* AgTlO2 (No. 12): r²SCAN+D4 DOS within ~0.4 eV of E_F 0.237 states/eV per atom
* TlCdInI2Br4 (No. 5): HSE mass per unit volume 4.848 g cm⁻³, mean nearest-neighbour (NN) spacing 2.833 Å, a-axis length 7.370 Å, length of lattice vector b 12.40 Å, cell parameter along the c axis 7.548 Å, β (conventional cell) 93.59 degrees
* Sr4N2HI (No. 166): PET-OMat-S (machine-learned potential) formation enthalpy -0.90 eV per atom
* ScZrN (No. 187): GGA-PBEsol minimum optical phonon frequency ω_min at the Γ point (imaginary modes negative) 44.86 cm⁻¹, basal-plane resistivity due to electron-phonon scattering at room temperature 28.38 μΩ cm, c-axis resistivity due to electron-phonon scattering at room temperature 158.7 μΩ cm, electron-phonon coupling strength λ 0.286, electronic mean free path at room temperature 12.15 nm
* TiPtSi (No. 186): GGA-PBEsol (remark: without LO-TO splitting) highest-frequency Γ mode without LO–TO splitting 344 cm⁻¹
* WNb2Al (No. 123): GGA-PBEsol minimum optical phonon frequency ω_min at the Γ point (imaginary modes negative) 149.4 cm⁻¹, basal-plane resistivity due to electron-phonon scattering at room temperature 30.47 μΩ cm, c-axis resistivity due to electron-phonon scattering at room temperature 49.98 μΩ cm, electron-phonon coupling strength λ 0.482, electronic mean free path at room temperature 3.861 nm
* ordered Hf0.5Zr0.25Ti0.25O2 (No. 35), -2.4% biaxial strain in the (001) plane: r²SCAN minimum optical phonon frequency ω_min at the Γ point (imaginary modes negative) 64.22 cm⁻¹, ⟨ε_∞⟩ 5.066, static refractive index n(0) averaged over directions 2.251
* Mg3Zn3Se4Te2 (No. 156): PET-OMat-S (machine-learned potential) atomic volume 27.4 A^3/atom